Calculated properties

orthorhombic CuPtSb (space group Cmce, No. 64), (001) surface plane, 12.9 Å slab by DFT (LDA) => electron work function 4.84 eV
cubic MgNi4Zn (space group F-43m, No. 216), substitutional indium on the zinc site, 1 out of 4 by DFT-HSE06 => mean density of states in a window of roughly ±0.4 eV centred on EF 0.630 states/eV per atom
rhombohedral YMg15C16N32 (space group R-3m, No. 166) by DFT-HSE06 => calculated largest eigenvalue gap in the neighborhood of the Fermi level 4.669 eV, calculated gap between the highest occupied and lowest unoccupied levels 0.000 eV
trigonal molybdenum monophosphide (MoP) (space group P3m1, No. 156), substitutional yttrium on the molybdenum site, 1 out of 18 by DFT-r2SCAN => substitutional energy 0.39 eV
tetragonal Mg4NbRh5 (space group P4/mmm, No. 123) by r2SCAN+D3(BJ) => formation energy per atom -0.53 eV/atom
Ta2Mo2Si2BC5 (space group Cm), close pair by PET-MAD-S 1.6 (machine-learned potential) (remark: doubtful: the cells may differ in a second way, such as a distortion that only some of them made, so their differences needn't come from the stated change) => pair interaction energy E_int (negative values indicate attraction) -5.871 eV
orthorhombic SrPtCuAl5 (space group Imm2, No. 44), (010) surface plane, 18.2 Å slab by rev-vdW-DF2 => electron work function 4.02 eV
LaYIrZn (space group F-43m), Lu substituting for La, 1 in 8 by optB88-vdW => mean density of states in a window of roughly ±0.4 eV centred on EF 0.581 states/eV per atom
cubic HfZr3Co4Ni4In4 (space group P-43m, No. 215) by BEEF-vdW (remark: doubtful) => enthalpy of mixing ΔH_mix from the F-43m end members HfCoNiIn and ZrCoNiIn 0.463 meV/atom
monoclinic Mg2Sn2GeO8 (space group C2/m, No. 12) by DFT-HSE06 => calculated largest eigenvalue gap in the neighborhood of the Fermi level 4.115 eV, calculated gap between the highest occupied and lowest unoccupied levels 4.115 eV
Sn5Ge7 (space group Cm) by GFN1-xTB (tight binding) => G_Hill 24.20 GPa, polycrystalline Young's modulus (Hill) 64.82 GPa, Poisson's ratio (Hill) 0.339, Vickers hardness (empirical model) 3.654 GPa
monoclinic Ge2SbTe4 (space group C2/m, No. 12), (110) surface plane, 11.6 Å slab by DFT (LDA) => mean density of states in a window of roughly ±0.2 eV centred on EF 0.316 states/eV per atom
trigonal Rh2Pt (space group P-3m1, No. 164) by DFT-HSE06 (remark: doubtful: it includes the strain energy of another functional's geometry) => formation energy per atom 0.00 eV/atom
tetragonal Mg4ZnSn3 (space group P4/mmm, No. 123), (110) surface plane, 9.1 Å slab by DFT-HSE06 => calculated band gap 0.00 eV
monoclinic CdHgSeTe (space group Cm, No. 8) by DFT-PBEsol => V/N 31.5 A^3/atom
FeCo6Ni5 (space group Immm) by DFT-PBEsol => net magnetic moment μ 1.30 μB/atom
Fe3Al (space group I4/mmm), (100) surface, 6.0 Å film by DFT-r2SCAN => mean density of states in a window of roughly ±0.2 eV centred on EF 0.693 states/eV per atom, largest single-site spin moment (m_max) 2.877 μ_B
tetragonal MoPt4 (space group I4/mmm, No. 139) by revTPSS => mean density of states in a window of roughly ±0.4 eV centred on EF 1.024 states/eV per atom
Sr2RhPt3Si4 (space group P-4m2) by DFT-r2SCAN => cell parameter a 4.220 angstrom, length of lattice vector c 10.12 angstrom
tetragonal Pt2Cu3 (space group P42/m, No. 84), (001) surface plane, 7.6 Å slab by vdW-DF-C09 (remark: doubtful: it includes the strain energy of another functional's geometry) => surface energy γ 2.40 J/m2
MgLa3Al2 (space group P4/mmm) by DFT-r2SCAN => mean density of states in a window of roughly ±0.4 eV centred on EF 0.674 states/eV per atom
tetragonal tungstia (space group P4/nmm, No. 129), substitutional titanium on the tungsten site, 1 out of 8 by DFT-PBEsol => calculated largest eigenvalue gap in the neighborhood of the Fermi level 1.019 eV, calculated gap between the highest occupied and lowest unoccupied levels 0.000 eV; vs expt.: undoped WO3 (P21/c): band gap 2.8 eV (approximate)
rhombohedral Mn2InTaO6 (space group R3, No. 146), substitutional nitrogen on the oxygen site (site 1 of 2), 1 out of 24 by PBEsol+DMFT => highest long-lived on-site d-electron moment in the paramagnetic (PM) phase 4.834 μ_B, maximum equal-time d-shell moment 4.851 μ_B
rhombohedral Sc3Pd4Ag (space group R-3m, No. 166), substitutional lanthanum on the scandium site (8-fold site), 1 out of 12 by DFT-HSE06 => mean density of states in a window of roughly ±0.4 eV centred on EF 0.461 states/eV per atom